Compound	Functional	Energy from the start [eV]
Si: silicon with 3 N added, in charge state +1, structure 0753b8	PBEsol	0.53
HfO2: monoclinic HfO2 with 2 F and 1 N added, and 2 O removed, in charge state −1, structure 810caa	PBEsol	0.41